First-principles data

Crystal  Space group  Theory  Result
Al2O6Te  P321, #150  r²SCAN  avg. Bader vol. (Al) 3.3 Å3; avg. Bader vol. (Te) 8.1 Å3; avg. Bader vol. (O) 12.0 Å3
Ba5Ir2  C2/c, #15  r²SCAN  avg. Bader vol. (Ba) 36.1 Å3; avg. Bader vol. (Ir) 43.1 Å3
MgPt9Zn2  P4/mmm, #123  r²SCAN  avg. Bader vol. (Mg) 4.9 Å3; avg. Bader vol. (Pt) 17.2 Å3; avg. Bader vol. (Zn) 9.7 Å3
F6Hg3O2Sn  P-3m1, #164  r²SCAN+rVV10  avg. Bader vol. (Hg) 21.4 Å3; avg. Bader vol. (Sn) 9.3 Å3; avg. Bader vol. (O) 15.0 Å3; avg. Bader vol. (F) 15.9 Å3